First-principles data

AlBNP (P3m1), -2% uniaxial strain along [1-100] by PBEsol => energy relative to the unstrained cell 5.047 meV/atom, uniaxial stress, positive in tension -6.969 GPa
tetragonal AgO4VZn (I-4), +1.6% biaxial strain in the (100) plane, other dimensions held by PBEsol => energy relative to the unstrained cell 3.325 meV/atom, mean in-plane stress, positive in tension 2.165 GPa